orthorhombic perovskite CaCoO$_3$ was studied in r²SCAN, where its ρ equals 4.62 g cm⁻³, its formation energy ΔE$_{cp}$ relative to the most competing phases equals 70 meV/atom, its cohesive energy (E$_{coh}$) equals 5.01 eV atom⁻¹ and its DOS at the Fermi level equals 0.20 per eV per atom.
Within r2SCAN with independent particles and HSE06's gap, ordered Mg$_{0.25}$Cd$_{0.75}$SiP$_2$ [Cc] (gap: HSE06, wavelength: 589, thickness: 500) is found to have a variation of the optical absorption onset with polarisation of 0.04 eV, an optical absorption coefficient α at 589 nm of 0.00 per μm, a theoretical maximum solar cell efficiency for a film 500 nm thick of 5.8 % and a high-frequency dielectric constant ε$_∞$ in the independent-particle approximation of 8.63.